LDA on r²SCAN+rVV10 geometries run on Ga-site vacancy defect within a 180° ferroelectric domain wall lying in the (10-10) plane of wurtzite GaN, zigzag inversion domain wall IDB*, defect charge -3, one defect in every 99 Å² of wall plane, wall held planar throughout its motion (remark: not checked against measurements; uncorrected for its images' field, which can attract the wall) finished: Eb (wall step through the defect, easier direction) = 2.055 eV, activation energy for the domain wall to step through the defect (harder direction) = 3.022 eV, overall energy barrier for the domain wall to pass the defect, easier direction = 4.151 eV, ΔE_barrier for the DW to pass the defect, overall, harder direction = 4.213 eV
r²SCAN+rVV10 run on Ag-for-Li substitution at a (11-20)-plane 180° domain wall in the R3c phase of LiNbO3, Y-wall geometry, charge state 0, defect at (0.25, 0.25, 0.25) in the paraelectric parent's rhombohedral setting, one defect per 82 Å² of wall area (remark: not checked against measurements) finished: Eb (wall step through the defect, easier direction) = 0.071 eV, activation energy for the domain wall to step through the defect (harder direction) = 0.172 eV, overall energy barrier for the domain wall to pass the defect, easier direction = 0.328 eV, ΔE_barrier for the DW to pass the defect, overall, harder direction = 0.328 eV, barrier to domain-wall motion in the defect-free reference, same wall area = 0.212 eV
HSE06 on r²SCAN+rVV10 geometries run on Nb in place of Hf at the 180° domain wall on (010) in polar orthorhombic (Pca21) HfO2, with the tetragonal pattern reversed and the polar layers in register, which is locally Pbca, charge +1, defect at (0, 0, 0) of the non-polar parent's cell, one defect per 53 Å² of wall, wall moving with oxygen crossing the cation plane (remark: not checked against measurements; uncorrected for its images' field, which can attract the wall) finished: Eb (wall step through the defect, easier direction) = 0.920 eV, activation energy for the domain wall to step through the defect (harder direction) = 0.931 eV, overall energy barrier for the domain wall to pass the defect, easier direction = 1.081 eV, ΔE_barrier for the DW to pass the defect, overall, harder direction = 1.082 eV
HSE06 on r²SCAN+rVV10 geometries run on zirconium substituting for titanium at the 180-degree domain wall on (110) in tetragonal PbTiO3, pseudomorphic to SrTiO3, q = 0, defect coordinates (0.5, 0.5, 0.5) referred to the non-polar parent structure, defect coverage of one per 91 Å² of wall (remark: not checked against measurements; may not be converged with the cell's length) finished: Eb (wall step through the defect, easier direction) = 0.152 eV, activation energy for the domain wall to step through the defect (harder direction) = 0.153 eV, overall energy barrier for the domain wall to pass the defect, easier direction = 0.537 eV, ΔE_barrier for the DW to pass the defect, overall, harder direction = 0.537 eV, barrier to domain-wall motion in the defect-free reference, same wall area = 0.432 eV
r²SCAN on r²SCAN+rVV10 geometries run on substitutional La on the Ga site at the 180° domain wall lying in the (10-10) plane of wurtzite GaN, zigzag inversion domain wall IDB*, defect charge 0, one defect in every 99 Å² of wall plane, wall held planar throughout its motion (remark: not checked against measurements) finished: Eb (wall step through the defect, easier direction) = 3.469 eV, activation energy for the domain wall to step through the defect (harder direction) = 3.750 eV, overall energy barrier for the domain wall to pass the defect, easier direction = 3.617 eV, ΔE_barrier for the DW to pass the defect, overall, harder direction = 3.750 eV, barrier to domain-wall motion in the defect-free reference, same wall area = 3.418 eV
r²SCAN+rVV10 run on fluorine substituting for oxygen at the 180-degree domain wall on (100) in tetragonal PbTiO3, epitaxially strained to SrTiO3 (a and b fixed), charge state q = +1, defect at fractional coordinates (0.5, 0, 0.5) of the non-polar parent cell, one defect per 65 Å² of wall, planar wall motion (remark: not checked against measurements; uncorrected for its images' field, which can attract the wall) finished: Eb (wall step through the defect, easier direction) = 0.430 eV, activation energy for the domain wall to step through the defect (harder direction) = 0.430 eV, overall energy barrier for the domain wall to pass the defect, easier direction = 0.430 eV, ΔE_barrier for the DW to pass the defect, overall, harder direction = 0.430 eV
r²SCAN+rVV10 run on Zr in place of Hf at the 180° domain wall on (010) in polar orthorhombic (Pca21) HfO2, with the tetragonal pattern reversed and the polar layers in register, which is locally Pbca, at -2% biaxial strain across the polar axis, charge 0, defect at (0, 0, 0) of the non-polar parent's cell, one defect per 52 Å² of wall, wall moving with oxygen crossing the cation plane (remark: not checked against measurements) finished: Eb (wall step through the defect, easier direction) = 0.738 eV, activation energy for the domain wall to step through the defect (harder direction) = 0.748 eV, overall energy barrier for the domain wall to pass the defect, easier direction = 0.749 eV, ΔE_barrier for the DW to pass the defect, overall, harder direction = 0.750 eV, barrier to domain-wall motion in the defect-free reference, same wall area = 0.739 eV
r²SCAN on r²SCAN+rVV10 geometries run on F dopant on the O site at the 180° (010) domain wall in orthorhombic Pca2_1 HfO2, sign-flipped tetragonal distortion, zero polar-layer shift, Pbca-like at the wall, q = +1, defect at x = 0.25, y = 0.25, z = 0.25 of the nonpolar parent cell, 4-fold O site, areal density 1/(53 Å²) on the wall, wall migration with oxygen passing through the plane of cations (remark: not checked against measurements; uncorrected for its images' field, which can attract the wall) finished: Eb (wall step through the defect, easier direction) = 0.957 eV, activation energy for the domain wall to step through the defect (harder direction) = 0.989 eV, overall energy barrier for the domain wall to pass the defect, easier direction = 1.005 eV, ΔE_barrier for the DW to pass the defect, overall, harder direction = 1.005 eV
r²SCAN+rVV10 run on a vacancy of O at the 180° domain wall on (010) in polar orthorhombic (Pca21) HfO2, with the tetragonal pattern reversed and the polar layers in register, which is locally Pbca, charge +2, defect at (0.25, 0.75, 0.25) of the non-polar parent's cell, 3-fold O site, one defect per 106 Å² of wall, wall moving with oxygen crossing the cation plane (remark: not checked against measurements; uncorrected for its images' field, which can attract the wall) finished: Eb (wall step through the defect, easier direction) = 1.493 eV, activation energy for the domain wall to step through the defect (harder direction) = 1.582 eV, overall energy barrier for the domain wall to pass the defect, easier direction = 1.911 eV, ΔE_barrier for the DW to pass the defect, overall, harder direction = 1.911 eV
r²SCAN+rVV10 run on P in place of N at the 180° domain wall on (10-10) in wurtzite GaN, the zigzag inversion boundary IDB*, charge 0, one defect per 99 Å² of wall, wall moving held flat (remark: not checked against measurements) finished: Eb (wall step through the defect, easier direction) = 3.533 eV, activation energy for the domain wall to step through the defect (harder direction) = 3.602 eV, overall energy barrier for the domain wall to pass the defect, easier direction = 3.711 eV, ΔE_barrier for the DW to pass the defect, overall, harder direction = 3.729 eV, barrier to domain-wall motion in the defect-free reference, same wall area = 3.439 eV
r²SCAN+rVV10 run on substitutional Lu on the Al site at the 180° domain wall lying in the (21-30) plane of wurtzite AlN, stepped IDB* (a kink each 2½ cells), propagating through movement of those kinks, net defect charge 0, one defect in each 82 Å² of wall (remark: not checked against measurements) finished: Eb (wall step through the defect, easier direction) = 0.822 eV, activation energy for the domain wall to step through the defect (harder direction) = 0.845 eV, overall energy barrier for the domain wall to pass the defect, easier direction = 1.135 eV, ΔE_barrier for the DW to pass the defect, overall, harder direction = 1.154 eV, barrier to domain-wall motion in the defect-free reference, same wall area = 1.025 eV
r²SCAN+rVV10 run on Sr_Hf–V_O complex at the 180° (010) domain wall in orthorhombic Pca2_1 HfO2, with tetragonal displacements inverted across the wall and no slip of the polar layers, giving local Pbca order, defect associate of charge 0 occupying (0, 0, 0) and (0.25, -0.25, -0.25) in reduced coordinates of the nonpolar parent, 3-fold oxygen site, 53 Å² of wall per associate, wall motion taking oxygen across the cation plane (remark: not checked against measurements; the defect partly reverses its neighbours; the defect changes its form as the wall passes; a layer can be half reversed, so the wall's places are only nominal; the defect's form is only metastable; a lower path may be missing; a lower form on the path isn't counted; a well on the path isn't counted) finished: Eb (wall step through the defect, easier direction) = 0.920 eV, activation energy for the domain wall to step through the defect (harder direction) = 1.360 eV
LDA on r²SCAN+rVV10 geometries run on La in place of Hf at the 180° domain wall on (010) in polar orthorhombic (Pca21) Hf0.5Zr0.5O2, with the tetragonal pattern kept and the polar layers in register, cations ordered in planes that alternate along c, at +1% biaxial strain across the polar axis, charge -1, defect at (0, 0, 0) of the non-polar parent's cell, one defect per 53 Å² of wall, wall moving with oxygen staying in its cation tetrahedron (remark: not checked against measurements; uncorrected for its images' field, which can attract the wall) finished: Eb (wall step through the defect, easier direction) = 0.013 eV, activation energy for the domain wall to step through the defect (harder direction) = 0.354 eV, overall energy barrier for the domain wall to pass the defect, easier direction = 0.331 eV, ΔE_barrier for the DW to pass the defect, overall, harder direction = 0.486 eV
PBEsol on r²SCAN+rVV10 geometries run on niobium substituting for titanium at the 180-degree domain wall on (100) in tetragonal BaTiO3, epitaxially strained to SrTiO3 (a and b fixed), charge state q = +1, defect at fractional coordinates (0.5, 0.5, 0.5) of the non-polar parent cell, one defect per 65 Å² of wall, planar wall motion (remark: not checked against measurements; uncorrected for its images' field, which can attract the wall) finished: Eb (wall step through the defect, easier direction) = 0.229 eV, activation energy for the domain wall to step through the defect (harder direction) = 0.229 eV, overall energy barrier for the domain wall to pass the defect, easier direction = 0.311 eV, ΔE_barrier for the DW to pass the defect, overall, harder direction = 0.311 eV
LDA on r²SCAN+rVV10 geometries run on Al in place of Hf at the 180° domain wall on (010) in polar orthorhombic (Pca21) HfO2, with the tetragonal pattern reversed and the polar layers in register, which is locally Pbca, charge -1, defect at (0, 0, 0) of the non-polar parent's cell, one defect per 53 Å² of wall, wall moving with oxygen crossing the cation plane (remark: not checked against measurements; uncorrected for its images' field, which can attract the wall) finished: Eb (wall step through the defect, easier direction) = 0.681 eV, activation energy for the domain wall to step through the defect (harder direction) = 0.861 eV, overall energy barrier for the domain wall to pass the defect, easier direction = 1.027 eV, ΔE_barrier for the DW to pass the defect, overall, harder direction = 1.032 eV
PBEsol on r²SCAN+rVV10 geometries run on Al dopant on the Hf site at the 180° (010) domain wall in orthorhombic Pca2_1 Hf0.5Zr0.5O2, with the tetragonal pattern reversed and the polar layers in register, which is locally Pbca, cations ordered in planes that alternate along c, at +1% biaxial strain across the polar axis, charge -1, defect at (0, 0, 0) of the non-polar parent's cell, one defect per 53 Å² of wall, wall moving with oxygen crossing the cation plane (remark: not checked against measurements; uncorrected for its images' field, which can attract the wall) finished: Eb (wall step through the defect, easier direction) = 0.620 eV, activation energy for the domain wall to step through the defect (harder direction) = 0.864 eV, overall energy barrier for the domain wall to pass the defect, easier direction = 1.040 eV, ΔE_barrier for the DW to pass the defect, overall, harder direction = 1.042 eV
PBEsol on r²SCAN+rVV10 geometries run on vacant Ba site at the (100)-oriented 180° domain wall in tetragonal-phase BaTiO3, epitaxially strained to SrTiO3 (a and b fixed), charge state q = -2, defect at fractional coordinates (0, 0, 0) of the non-polar parent cell, one defect per 65 Å² of wall, planar wall motion (remark: not checked against measurements; uncorrected for its images' field, which can attract the wall) finished: Eb (wall step through the defect, easier direction) = 0.376 eV, activation energy for the domain wall to step through the defect (harder direction) = 0.392 eV, overall energy barrier for the domain wall to pass the defect, easier direction = 0.392 eV, ΔE_barrier for the DW to pass the defect, overall, harder direction = 0.392 eV
r²SCAN on r²SCAN+rVV10 geometries run on Y in place of Hf at the 180° domain wall on (010) in polar orthorhombic (Pca21) HfO2, with the tetragonal pattern reversed and the polar layers in register, which is locally Pbca, at +1% biaxial strain across the polar axis, charge -1, defect at (0, 0, 0) of the non-polar parent's cell, one defect per 53 Å² of wall, wall moving with oxygen crossing the cation plane (remark: not checked against measurements; uncorrected for its images' field, which can attract the wall) finished: Eb (wall step through the defect, easier direction) = 0.997 eV, activation energy for the domain wall to step through the defect (harder direction) = 1.015 eV, overall energy barrier for the domain wall to pass the defect, easier direction = 0.997 eV, ΔE_barrier for the DW to pass the defect, overall, harder direction = 1.015 eV
HSE06 on r²SCAN+rVV10 geometries run on Zn in place of Al at the 180° domain wall on (10-10) in wurtzite AlN, the zigzag inversion boundary IDB*, charge -1, one defect per 93 Å² of wall, wall moving held flat (remark: not checked against measurements; uncorrected for its images' field, which can attract the wall) finished: Eb (wall step through the defect, easier direction) = 3.004 eV, activation energy for the domain wall to step through the defect (harder direction) = 3.230 eV, overall energy barrier for the domain wall to pass the defect, easier direction = 3.224 eV, ΔE_barrier for the DW to pass the defect, overall, harder direction = 3.230 eV
r²SCAN+rVV10 run on vacant O site at the (100)-oriented 180° domain wall in tetragonal-phase PbTiO3, epitaxially strained to SrTiO3 (a and b fixed), charge state q = +2, defect at fractional coordinates (0.5, 0.5, 0) of the non-polar parent cell, one defect per 145 Å² of wall, planar wall motion (remark: not checked against measurements; uncorrected for its images' field, which can attract the wall) finished: Eb (wall step through the defect, easier direction) = 0.479 eV, activation energy for the domain wall to step through the defect (harder direction) = 0.479 eV, overall energy barrier for the domain wall to pass the defect, easier direction = 1.079 eV, ΔE_barrier for the DW to pass the defect, overall, harder direction = 1.080 eV
HSE06 on r²SCAN+rVV10 geometries run on Zr in place of Ga at the 180° domain wall on (10-10) in wurtzite GaN, the zigzag inversion boundary IDB*, charge +1, one defect per 99 Å² of wall, wall moving held flat (remark: not checked against measurements; uncorrected for its images' field, which can attract the wall) finished: Eb (wall step through the defect, easier direction) = 2.973 eV, activation energy for the domain wall to step through the defect (harder direction) = 2.977 eV, overall energy barrier for the domain wall to pass the defect, easier direction = 3.500 eV, ΔE_barrier for the DW to pass the defect, overall, harder direction = 3.543 eV
r²SCAN on r²SCAN+rVV10 geometries run on V_O at the 180° (010) domain wall in orthorhombic Pca2_1 ZrO2, sign-flipped tetragonal distortion, zero polar-layer shift, Pbca-like at the wall, q = +2, defect at x = 0.25, y = 0.25, z = 0.25 of the nonpolar parent cell, 4-fold O site, areal density 1/(54 Å²) on the wall, wall migration with oxygen passing through the plane of cations (remark: not checked against measurements; uncorrected for its images' field, which can attract the wall) finished: Eb (wall step through the defect, easier direction) = 1.139 eV, activation energy for the domain wall to step through the defect (harder direction) = 1.212 eV, overall energy barrier for the domain wall to pass the defect, easier direction = 1.293 eV, ΔE_barrier for the DW to pass the defect, overall, harder direction = 1.293 eV
HSE06 on r²SCAN+rVV10 geometries run on substitutional Yb on the Al site at the 180° domain wall lying in the (10-10) plane of wurtzite AlN, zigzag inversion domain wall IDB*, defect charge 0, one defect in every 93 Å² of wall plane, wall held planar throughout its motion (remark: not checked against measurements) finished: Eb (wall step through the defect, easier direction) = 3.197 eV, activation energy for the domain wall to step through the defect (harder direction) = 3.320 eV, overall energy barrier for the domain wall to pass the defect, easier direction = 3.270 eV, ΔE_barrier for the DW to pass the defect, overall, harder direction = 3.320 eV, barrier to domain-wall motion in the defect-free reference, same wall area = 3.071 eV
LDA on r²SCAN+rVV10 geometries run on substitutional As on the N site at the 180° domain wall lying in the (21-30) plane of wurtzite GaN, stepped IDB* (a kink each 2½ cells), propagating through movement of those kinks, net defect charge 0, one defect in each 87 Å² of wall (remark: not checked against measurements) finished: Eb (wall step through the defect, easier direction) = 0.889 eV, activation energy for the domain wall to step through the defect (harder direction) = 0.899 eV, overall energy barrier for the domain wall to pass the defect, easier direction = 1.266 eV, ΔE_barrier for the DW to pass the defect, overall, harder direction = 1.302 eV, barrier to domain-wall motion in the defect-free reference, same wall area = 1.146 eV
PBEsol on r²SCAN+rVV10 geometries run on La_Hf–V_O complex at the 180° (100) domain wall in orthorhombic Pca2_1 HfO2, same tetragonal distortion in both domains, no polar-layer offset, q = +1, complex at nonpolar parent coordinates (0.5, 0, 0.5) and (0.25, -0.25, 0.25), 3-coordinate O site, 51 Å² of DW per complex, DW motion without O leaving its cation tetrahedron (remark: not checked against measurements; the defect changes its form as the wall passes; a layer can be half reversed, so the wall's places are only nominal; the wall slides freely from some places; the fixed cell favours places midway through a step; depends on the cell's width; uncorrected for its images' field, which can attract the wall) finished: Eb (wall step through the defect, easier direction) = 0.200 eV, activation energy for the domain wall to step through the defect (harder direction) = 0.485 eV, overall energy barrier for the domain wall to pass the defect, easier direction = 0.671 eV, ΔE_barrier for the DW to pass the defect, overall, harder direction = 1.427 eV
HSE06 on r²SCAN+rVV10 geometries run on Al in place of Zr at the 180° domain wall on (010) in polar orthorhombic (Pca21) ZrO2, with the tetragonal pattern reversed and the polar layers in register, which is locally Pbca, charge -1, defect at (0, 0, 0) of the non-polar parent's cell, one defect per 54 Å² of wall, wall moving with oxygen crossing the cation plane (remark: not checked against measurements; uncorrected for its images' field, which can attract the wall) finished: Eb (wall step through the defect, easier direction) = 0.586 eV, activation energy for the domain wall to step through the defect (harder direction) = 0.844 eV, overall energy barrier for the domain wall to pass the defect, easier direction = 1.018 eV, ΔE_barrier for the DW to pass the defect, overall, harder direction = 1.048 eV
PBEsol on r²SCAN+rVV10 geometries run on Sn in place of Ti at the 180° domain wall on (100) in tetragonal BaTiO3, with a and b clamped to SrTiO3, charge 0, defect at (0.5, 0.5, 0.5) of the non-polar parent's cell, one defect per 65 Å² of wall, wall moving held flat (remark: not checked against measurements; the defect partly reverses its neighbours) finished: Eb (wall step through the defect, easier direction) = 0.162 eV, activation energy for the domain wall to step through the defect (harder direction) = 0.162 eV, overall energy barrier for the domain wall to pass the defect, easier direction = 0.342 eV, ΔE_barrier for the DW to pass the defect, overall, harder direction = 0.343 eV
PBEsol on r²SCAN+rVV10 geometries run on substitutional Ta on the Al site at the 180° domain wall lying in the (11-20) plane of wurtzite AlN, armchair-type IDB, defect with net charge +2e, defect coverage of one per 107 Å², planar wall displacement (remark: not checked against measurements; uncorrected for its images' field, which can attract the wall) finished: Eb (wall step through the defect, easier direction) = 1.516 eV, activation energy for the domain wall to step through the defect (harder direction) = 1.516 eV, overall energy barrier for the domain wall to pass the defect, easier direction = 1.918 eV, ΔE_barrier for the DW to pass the defect, overall, harder direction = 1.919 eV
LDA on r²SCAN+rVV10 geometries run on substitutional Fe on the Al site at the 180° domain wall lying in the (10-10) plane of wurtzite AlN, zigzag inversion domain wall IDB*, defect charge 0, one defect in every 93 Å² of wall plane, wall held planar throughout its motion (remark: not checked against measurements) finished: Eb (wall step through the defect, easier direction) = 2.839 eV, activation energy for the domain wall to step through the defect (harder direction) = 2.923 eV, overall energy barrier for the domain wall to pass the defect, easier direction = 3.036 eV, ΔE_barrier for the DW to pass the defect, overall, harder direction = 3.056 eV, barrier to domain-wall motion in the defect-free reference, same wall area = 2.976 eV
PBEsol on r²SCAN+rVV10 geometries run on substitutional Sc on the Al site at the 180° domain wall lying in the (21-30) plane of wurtzite AlN, charge state 0, one defect per 83 Å² of an IDB* kinked every 2½ cells, wall step displacing the kinks, +4% biaxial strain perpendicular to the polarization (remark: not checked against measurements) finished: Eb (wall step through the defect, easier direction) = 0.435 eV, activation energy for the domain wall to step through the defect (harder direction) = 0.441 eV, overall energy barrier for the domain wall to pass the defect, easier direction = 0.735 eV, ΔE_barrier for the DW to pass the defect, overall, harder direction = 0.767 eV, barrier to domain-wall motion in the defect-free reference, same wall area = 0.581 eV
LDA on r²SCAN+rVV10 geometries run on Sc in place of Al paired with O in place of N at the 180° domain wall on (21-30) in wurtzite AlN, an IDB* with a kink every 2½ cells, whose step moves those kinks, charge +1, defect at (0.333, 0.667, 0) and (0.333, 0.667, -0.5) of the non-polar parent's cell, one defect per 82 Å² of wall (remark: not checked against measurements; uncorrected for its images' field, which can attract the wall) finished: Eb (wall step through the defect, easier direction) = 0.556 eV, activation energy for the domain wall to step through the defect (harder direction) = 0.722 eV, overall energy barrier for the domain wall to pass the defect, easier direction = 1.175 eV, ΔE_barrier for the DW to pass the defect, overall, harder direction = 1.354 eV
r²SCAN+rVV10 run on a vacancy of O at the 180° domain wall on (11-20) in R3c LiNbO3, the Y wall, charge +2, defect at (0.875, 0.25, 0.625) of the non-polar parent's rhombohedral cell, one defect per 82 Å² of wall (remark: not checked against measurements; uncorrected for its images' field, which can attract the wall) finished: Eb (wall step through the defect, easier direction) = 0.025 eV, activation energy for the domain wall to step through the defect (harder direction) = 0.058 eV, overall energy barrier for the domain wall to pass the defect, easier direction = 0.357 eV, ΔE_barrier for the DW to pass the defect, overall, harder direction = 0.398 eV